First-principles data

Q: What does DFT (r2SCAN) give for boron substituting for silicon at the (211) twin boundary in C11b WSi2 (Si substitutional site, 1.2 Å off the boundary plane, 1 solute/0.85 nm²) (remark: not checked against measurements)?
A: The solute segregation energy, referenced to a substitutional site in bulk WSi2 (negative values favour segregation) is -0.36 eV.